{"compound": "hydrolysis of the Ga–P bond in the GaP cluster model Ga(OH)2(H2O)-PH2 by H2O in aqueous solution", "system": "microsolvated by 3 additional waters, hydrolysis in pure water", "method": "r²SCAN-D4/SMD//B3LYP-D4", "remark": "this method missed its lab check; in ωB97M-V/SMD it lies below a neighboring minimum, so is no barrier from that side; includes the metal's uptake of water; the metal may hold too few waters", "Gibbs energy of the second transition state relative to the separated reactants (Ga-P breaks, 25 °C) [kJ/mol]": -2.0}
{"compound": "CaF2", "space_group": "Fm-3m", "system": "interstitial B", "method": "DFT (r2SCAN)", "Bader charge of the B atom (defect charge +3) [e]": 2.52, "Bader charge of the B atom (defect charge +1) [e]": 0.97, "Bader charge of the B atom (defect charge 0) [e]": 0.28, "Bader charge of the B atom (defect charge -1) [e]": -0.42, "Bader charge of the B atom (defect charge -3) [e]": -1.76}
{"compound": "(001) slab in vacuum with 6 cation layers cleaved from bulk θ-Al2O3 (space group C2/m)", "system": "3 HF adsorbed per side per 34 Å², (2×1) surface unit cell, indices of the 11.8 × 2.9 × 5.6 Å bulk cell", "method": "LDA on r²SCAN+rVV10 geometries", "remark": "not checked against measurements; some molecules are loosely bound and turn easily; sensitive to the arrangement of H", "magnitude of the difference between its faces' vacuum levels [eV]": 0.01}
{"compound": "oxygen vacancy with incorporated fluorine near the interface between amorphous HfO2 and the amorphous SiO2 beneath it", "system": "0.3 Å deep in a-HfO2, measured from interface 1", "method": "TASK", "remark": "one site in one model; a metastable level in HSE06; its depth differs with its charge; the same calculation in HSE06 missed its lab check", "transition level above valence band of amorphous HfO2 (+1/0) [eV]": 4.58}
{"compound": "Si2H6* → SiH3SiH2* + H* on Rh(111) already carrying 6.0 × 10¹⁴ Cl adatoms/cm²", "system": "surface cell area 1.01 nm²", "method": "harmonic transition-state theory on rev-vdW-DF2", "remark": "this method missed its lab check on clean surfaces' barriers; the saddle has no imaginary mode on a rigid slab; the saddle is mainly another motion than the bond's breaking", "log10 of the reaction probability per collision from the gas (300 °C, if the layer doesn't block it)": -1.0}
{"compound": "5L MoS2 (AbA/BcB/AbA/BcB/AbA)", "system": "atomic planes listed from the bottom, A/B/C for anions and a/b/c for cations", "method": "rev-vdW-DF2 with spin-orbit coupling", "remark": "not checked against measurements", "valence band maximum relative to the vacuum above (at Γ) [eV]": -5.487, "share of the valence band maximum on layer 1 from the bottom [%]": 6, "share of the valence band maximum on layer 2 from the bottom [%]": 27, "share of the valence band maximum on layer 3 from the bottom [%]": 35, "share of the valence band maximum on layer 4 from the bottom [%]": 27, "share of the valence band maximum on layer 5 from the bottom [%]": 6}
{"compound": "(Al, H) co-doped rutile TiO2 (1 Ti-site Al and 1 interstitial H in 8 f.u.)", "system": "coherent (101) epitaxy on MoO2, most stable of the configurations tested, P1, ideal rutile setting, single-domain state at 0 K, strain held fixed", "method": "DFT (LDA)", "remark": "the same calculation in r2SCAN+rVV10 missed its lab check; for one orientation of the dopants; the cell is polar, so this may be a frozen ferroelectric's response; undoped rutile TiO2 comes out much too soft", "permittivity between fields of ±1 MV/cm (normal to the film)": 77.0, "polarization induced by 1 MV/cm (normal to the film, in the stiffer sense) [μC/cm²]": 6.68, "energy density stored at 1 MV/cm (normal to the film, in the stiffer sense) [J/cm³]": 3.31}
{"compound": "In-Ga-O in the amorphous phase (In:Ga at. ratio 1:1)", "system": "O atom (bonded to 2 In and 2 Ga; 3.39 Å from the defect) at an O vacancy holding one H (charge -1; as H on metal; the missing O was bonded to 1 In and 2 Ga; nearest metals In at 1.5 Å, Ga at 1.7 Å, Ga at 2.7 Å, Ga at 3.5 Å and In at 3.7 Å)", "method": "DFT (r2SCAN)", "remark": "such values missed their lab check; a learned potential made the glass; metals trap two of the electrons, and in HSE06 such forms are almost never as stable as charge +1", "quadrupole coupling C_Q of ¹⁷O [MHz]": 3.42, "field-gradient asymmetry η": 0.64}
{"compound": "fluorinated MgO(111) with 13.1 bridging F atoms per nm², in which 4.4 O atoms per nm² are then each replaced by 2 F", "system": "reaction O(surface) + 2 HF(g) → 2 F(surface) + H2O(g), 0.92 nm² surface cell", "method": "r²SCAN+rVV10", "remark": "not checked against measurements; a rebuilt layer, which a real surface needn't reach", "mean reaction energy (from zero up to this coverage) [eV]": -1.58, "mean reaction energy (from 3.3 per nm² up to this coverage) [eV]": -2.13}
{"compound": "a free-standing (001) film of 2 cation layers cut from tetragonal (P42/nmc) ZrO2", "system": "indexed on a 3.6 × 3.6 × 5.2 Å cell, with 2 H2O taken up on each face per 26 Å² cell", "method": "PBEsol on r²SCAN+rVV10 geometries", "remark": "not checked against measurements; the film left that phase as it relaxed, and what it became depends on the search; sensitive to the arrangement of H", "magnitude of the difference between its faces' vacuum levels [eV]": 0.00}
{"compound": "amorphous In-Ga-Zn-O (In:Ga:Zn = 3:1:2)", "system": "O atom (bonded to 3 In; 3.32 Å from the defect) at interstitial H (charge +1; as a hydroxyl; nearest metals In at 2.6 Å, In at 2.6 Å, In at 2.7 Å, Ga at 2.8 Å and Ga at 2.9 Å)", "method": "HSE06 on r²SCAN geometries", "remark": "such values missed their lab check; a learned potential made the glass", "quadrupole coupling C_Q of ¹⁷O [MHz]": 4.74}
{"compound": "Mo (110), bare", "system": "reaction MoCl5 → MoCl4* + Cl* at a full inhibitor layer of 1,2,4-triazole (bound by triazole → C2H3N3*; 2.6 per nm²), less one molecule per cell,, supercell area 1.54 nm², p_gas = 10 Pa", "method": "transition-state theory on r²SCAN+rVV10", "remark": "not checked against measurements; an upper limit; with estimated vibrations", "log10 of the reaction probability per collision (400 °C)": 0.0}
{"compound": "Ge_Ni in NiAl(100) (Al-terminated, site depth 4.3 Å)", "method": "RPBE on rescaled rev-vdW-DF2 geometries", "remark": "the same calculation in rev-vdW-DF2 missed its lab check on pure metals; the clean slab may be magnetic; run without spin, though it may be magnetic", "substitution energy (Ge taken from solid Ge, Ni returned to ferromagnetic solid Ni) [eV]": 2.48}
{"compound": "Ga-Zn-O in the amorphous phase (Ga:Zn at. ratio 2:1)", "system": "Zn atom (bonded to 4 O; to 3 O without the defect; 3.26 Å from the defect) at an O vacancy (charge 0; the missing O was bonded to 1 Ga and 2 Zn; nearest metals Zn at 1.3 Å, Ga at 1.8 Å, Zn at 2.8 Å, Ga at 3.0 Å and Zn at 3.1 Å)", "method": "DFT (r2SCAN)", "remark": "not checked against measurements; a learned potential made the glass; includes a lasting rearrangement of the glass; with the core hole its sign may differ", "initial-state Zn 1s binding-energy shift (relative to its element's mean in the defect-free film) [eV]": -0.36, "initial-state Zn 1s binding-energy shift (relative to the same atom without the defect) [eV]": -0.92}
{"compound": "a single Rh adatom on Ge(100)-(2×1), with one H on each dimer atom", "system": "including any reaction with the surface", "method": "rev-vdW-DF2", "remark": "the same calculation in r2SCAN+rVV10 missed its lab check; it reacts with the surface, and a lower structure may well be missing", "binding energy against the free atom (positive if bound) [eV]": 4.60}
{"compound": "lone silver atom on a free-standing one-layer 1H-WS2 membrane with one missing S atom in the top face", "system": "where the adatom comes to rest from above, 2D periodic sheet model with 80 atoms", "method": "HSE06+rVV10 on r²SCAN+rVV10 geometries", "highest filled level relative to the vacuum (on the atom's side) [eV]": -4.95, "lowest empty level relative to the vacuum (on the atom's side) [eV]": -4.11}
{"compound": "pair of neutral Ta and Tl atoms in vacuum", "system": "zero of energy at infinitely separated atoms, lowest electronic state obtained", "method": "scalar-relativistic PBE0", "remark": "not checked against measurements; lacks spin-orbit coupling, which matters here", "interaction energy (1.2 Å apart) [eV]": 137.4, "interaction energy (1.3 Å apart) [eV]": 90.60, "interaction energy (1.4 Å apart) [eV]": 60.29, "interaction energy (1.5 Å apart) [eV]": 40.29, "interaction energy (1.6 Å apart) [eV]": 26.93, "interaction energy (1.8 Å apart) [eV]": 11.81}
{"compound": "the reaction O2* → 2 O* on Si-terminated tetragonal WSi2(112)", "method": "harmonic transition-state theory on RPBE//rev-vdW-DF2", "remark": "the surface itself rearranges; it probably has a faster way to split; no saddle, as the path falls straight to the products; a reactant or product has no intact minimum", "log10 of the backward rate constant in s⁻¹ (300 °C, per site at unit coverages)": -17.7}
{"compound": "monoclinic ZrO2, space group P21/c, with Ti substituted on 12.5% of the cation sublattice", "system": "epitaxial constraint: polar phase (001), biaxial strain -2%, orientation of lowest energy for this phase, 1 SQS, Zr28Ti4O64", "method": "DFT (LDA)", "remark": "not checked against measurements", "mean static permittivity (at fixed strain)": 20.6, "static permittivity normal to the film (at fixed strain, with its long axis along the film's normal and its twofold axis in the film's plane)": 16.6, "mean optical permittivity": 5.60, "lowest principal static permittivity (at fixed strain)": 16.4, "middle principal static permittivity (at fixed strain)": 22.1, "highest principal static permittivity (at fixed strain)": 23.2}
{"compound": "*Al(C2H5)2(CH3) → *Al(C2H5)2 + *CH3 on the Al-terminated (110) facet of Al3Ta", "method": "rev-vdW-DF2", "remark": "this method puts whole depositions too far uphill", "reaction energy (each species adsorbed separately) [eV]": 0.19}
{"compound": "Al(CH3)Cl/IrAl(110) with mixed Al/Ir termination", "method": "r²SCAN+rVV10//rev-vdW-DF2", "remark": "the same calculation in rev-vdW-DF2 missed its lab check", "formation energy (against Al(s), CH4(g), HCl(g) and H2(g)) [eV]": -2.56}
{"compound": "an isolated pair of neutral F and Ru atoms", "system": "lowest electronic state found, head-on collision, by centre-of-mass energy", "method": "scalar-relativistic ωB97M-V", "remark": "not checked against measurements", "distance of closest approach (at 1000 eV) [Å]": 0.4613, "distance of closest approach (at 3000 eV) [Å]": 0.3014}
{"compound": "AuAl", "space_group": "P21/m", "system": "0.2 at.% excess Au, cell with β = 92°", "method": "r²SCAN + dilute-defect thermodynamics", "remark": "this method missed its lab check on diffusion in compounds", "effective activation energy at 300 °C of diffusion by the Al vacancy, formation plus migration (along b) [eV]": 0.92, "effective activation energy at 300 °C of diffusion by the Au interstitial, formation plus migration (along b) [eV]": 1.73}
{"compound": "SiMe3Cl adsorbed on bare α-MoO3(010)", "system": "coverage 0.77 per nm², intact", "method": "HSE06-D3//r²SCAN+rVV10", "remark": "not checked against measurements; at best metastable, as a reacted form is lower in r2SCAN+rVV10", "adsorption energy (negative if bound) [eV]": -0.40}